Computed values

KAlSi₃O₈ (P1̄, #2) by r²SCAN -> electron mass (at 7° from the normal to the ac plane) 0.52 m_e, electron mass (across that direction) 0.51 m_e
CsH₂Br₃ (C2/c, #15) by r2SCAN+rVV10 -> electron mass (at 3° from a) 0.31 m_e, electron mass (along b) 0.38 m_e, electron mass (at 3° from the normal to the ab plane) 0.51 m_e
Cs₂B₂S₃O₁₃ (P2₁/c, #14) by r²SCAN -> electron mass (along b) 0.55 m_e, electron mass (at 20° from c) 0.56 m_e, electron mass (at 11° from [101]) 0.59 m_e
C₁₀H₂₀Cl₃NbO₂ (P1̄, #2) by r2SCAN+rVV10 -> electron mass (at 5° from b) 25 m_e, electron mass (at 11° from the normal to the bc plane) 39 m_e
CoIrF₆ (R3̄, #148) by r2SCAN+U -> electron mass (in the ab plane) 18 m_e, electron mass (along c) 14 m_e
NaBaNdSi3O9 (P212121) by r²SCAN -> electron mass (along a) 0.46 m_e, electron mass (along c) 0.47 m_e, electron mass (along b) 0.47 m_e
CuHg2AlTe4 (Pmn21) by r2SCAN+rVV10 -> electron mass (along c) 0.062 m_e, electron mass (along a) 0.073 m_e, electron mass (along b) 0.074 m_e
La2WO6 (Pbca) by r²SCAN -> electron mass (along a) 0.82 m_e, electron mass (along c) 12 m_e, electron mass (along b) 18 m_e
RbCd₂GaO₄ (I4̄2m, #121) by r²SCAN -> electron mass (in the ab plane) 0.22 m_e, electron mass (along c) 0.23 m_e
Cs₃HSe₂O₈ phase III by r²SCAN -> electron mass (at 8° from [101]) 0.54 m_e, electron mass (at 8° from [10−1]) 0.57 m_e, electron mass (along b) 0.63 m_e
KAgFeBr5 (C2/c) by r2SCAN+U+rVV10 -> electron mass (along b) 9.7 m_e, electron mass (at 10° from [101]) 13 m_e, electron mass (at 8° from [10−1]) 25 m_e
PbCo₂Cl₆ (C2/m, #12) by r2SCAN+U+rVV10 -> electron mass (along b) 6.2 m_e, electron mass (at 3° from a) 20 m_e
AcPtBr (P3̄m1, #164) by r2SCAN+rVV10 -> electron mass (in the ab plane) 1.2 m_e, electron mass (along c) 11 m_e
RaFe₂AmO₅ (P4/nmm, #129) by r2SCAN+U -> electron mass (in the ab plane) 0.84 m_e, electron mass (along c) 0.48 m_e
Sr₂Fe₂(PO₄)₃F₂ (P1̄, #2) by r2SCAN+U -> electron mass (at 5° from b) 1.9 m_e, electron mass (at 7° from a) 21 m_e
Tl5Br4F (I4/mmm) by r2SCAN+rVV10 -> electron mass (in the ab plane) 0.97 m_e, electron mass (along c) 10 m_e
Cs₂MgCdBr₆ (R3̄m, #166) by r2SCAN+rVV10 -> electron mass (in the ab plane) 0.33 m_e, electron mass (along c) 1.1 m_e
Na3SmTm2Se6 (C2/m) by r2SCAN+rVV10 -> electron mass (along a) 0.44 m_e, electron mass (along b) 0.44 m_e, electron mass (normal to the ab plane) 0.67 m_e
CsAgP₂O₆ (P2₁/c, #14) by r²SCAN -> electron mass (at 18° from [10−1]) 0.58 m_e, electron mass (across that direction) 0.53 m_e
FeWO₃F₂ (Cmcm, #63) by r2SCAN+U -> electron mass (along a) 0.81 m_e, electron mass (along b) 8.1 m_e, electron mass (along c) 9.6 m_e
CaBiFeO₅ (P2₁/c, #14) by r2SCAN+U -> electron mass (along b) 0.51 m_e, electron mass (at 7° from [10−1]) 0.82 m_e, electron mass (at 22° from the normal to the bc plane) 1.0 m_e
Pm₃OSF₅ (Pm, #6) by r²SCAN -> electron mass (along b) 0.38 m_e, electron mass (along a) 1.1 m_e, electron mass (normal to the ab plane) 1.2 m_e
Rb2Fe4O7 (P-31m) by r2SCAN+U -> electron mass (in the ab plane) 4.7 m_e
Ca3MnO4 (Pmmm) by r2SCAN+U -> electron mass (along b) 0.63 m_e, electron mass (along a) 0.90 m_e, electron mass (along c) 0.96 m_e
C₁₄H₁₀CdN₆O₆ (C2/c, #15) by r2SCAN+rVV10 -> electron mass (along b) 10 m_e, electron mass (at 2° from a) 11 m_e
Na4Ac3SbS8 (R-3m) by r2SCAN+rVV10 -> electron mass (in the ab plane) 0.40 m_e, electron mass (along c) 0.66 m_e
MgCrO3 (Pnma) by r2SCAN+U -> electron mass (along a) 1.8 m_e, electron mass (along c) 3.5 m_e, electron mass (along b) 9.7 m_e
(NO)(SO₃Cl) (P2₁/c, #14) by r2SCAN+rVV10 -> electron mass (at 2° from c) 6.9 m_e, electron mass (along b) 32 m_e
CaVF₆ (P1̄, #2) by r2SCAN+U -> electron mass (at 38° from the normal to the bc plane) 12 m_e, electron mass (at 17° from the normal to the ac plane) 19 m_e, electron mass (at 26° from a) 27 m_e
La₄N₂S₃ (C2/m, #12) by r2SCAN+rVV10 -> electron mass (along b) 0.53 m_e, electron mass (at 8° from a) 1.5 m_e, electron mass (at 8° from the normal to the ab plane) 5.5 m_e
C₂H₁₀CrN₂O₄ (P2₁2₁2₁, #19) by r2SCAN+U+rVV10 -> electron mass (along c) 38 m_e, electron mass (along a) 50 m_e
C₁₆H₁₅N₃O₄ (P1̄, #2) by r2SCAN+rVV10 -> electron mass (at 19° from [1−10]) 7.4 m_e, electron mass (at 13° from [110]) 12 m_e, electron mass (at 7° from the normal to the ab plane) 30 m_e